We ran rev-vdW-DF2 on r2SCAN+rVV10 geometries on the reaction Si-H + H2 → Si-H + H2 of one molecule with one Si-H bond in amorphous Si:H at 10 at.% H concentration (cell composition H12Si108) (at one 1.49 Å bond picked as typical, with the attacked Si bonded to 1 H and 3 Si, and the leaving H to 1 Si) (remark: the same calculation in r2SCAN+rVV10 missed its lab check on reaction energies; a learned potential made the glass; some cells of the glass have a lower form; an exchange, so it measures only a rearrangement of the glass) and found that its reaction energy (relative to the gas-phase molecule and pristine glass, by-product in the gas phase, negative if exothermic) is 0.00 eV.